First-principles data

| formula | symmetry | case | theory | remark | result | lab value |
|---|---|---|---|---|---|---|
| Ti2ZrO | No. 65 | - | r2SCAN meta-GGA | - | density 5.69 g/cm³; energy above competing phases -33 meV/atom; cohesive energy 6.03 eV/atom; states at Fermi level 0.57 per eV per atom | - |
| Sn3AuCa3 | No. 44 | - | r2SCAN meta-GGA | - | volume 29 Å³ per atom | - |
| ordered AgAlTe0.4375Se1.5S0.0625(021) surface | No. 5 | - | r2SCAN meta-GGA | - | surface energy 0.4 J/m² | - |
| GaTi2Si3(001) surface | No. 38 | - | r2SCAN meta-GGA | - | surface energy 1.9 J/m² | - |
| HfNbC2 | R-3m | neutral C vacancy | r²SCAN with the RPA's correction | - | energy of a vacancy of C with the RPA's correction 1.01 eV | - |
| Ga2Te5 | No. 12 | - | r²SCAN+rVV10 | - | density 5.76 g/cm³; energy above competing phases 7 meV/atom; cohesive energy 2.94 eV/atom | Ga2Te5 (tetragonal, I4/m): density 5.85 g/cm³ (single crystal, directly measured density) |
| TiBaTeO6 | No. 163 | - | r2SCAN meta-GGA | - | net moment 0.0 μB per atom | - |
| ScInO3 | R-3 | - | r2SCAN meta-GGA | - | bulk modulus 183 GPa | - |
| Ba8Pt7ZrTe8O48 | P312 | (10-11) surface | r2SCAN meta-GGA | may be polar | surface energy 1.0 J/m² | - |
| Al2Zn5S8 | No. 5 | - | HSE06 hybrid DFT | - | calculated band gap 3.6 eV | - |
| inverse spinel Zn2SnO4 | Imma | temperature: 300, carriers: electrons, doping: 19 | r²SCAN's bands with HSE06's correction to the gap (with spin-orbit coupling) | - | calculated band gap with spin-orbit coupling 2.86 eV | - |
| AlNbTi2B8 | No. 191 | interstitial H atom (H_i) | r2SCAN meta-GGA | - | binding energy of one added H atom -1.51 eV; volume that one added H atom takes up 2.4 Å³; change of the cell's net moment with one H atom added 0.00 μB | - |
| AgBaSF | No. 129 | - | HSE06 hybrid DFT | - | calculated least direct gap 2.59 eV; calculated band gap with spin-orbit coupling 2.57 eV | - |
| Y3Pd2 | R-3 | (21-31) surface | r²SCAN+rVV10 | - | work function 3.4 eV | - |
| Cu8ZrMg3 | No. 156 | - | r2SCAN meta-GGA | - | net moment 0.0 μB per atom | - |
| ordered Mg0.75Zn0.25Te(110) surface | No. 215 | atoms: as cut | band alignment in G0W0 (on r²SCAN's bands) | from the mean of two faces 0.4 eV apart | ionisation energy by G0W0 6.26 eV; electron affinity by G0W0 2.77 eV | - |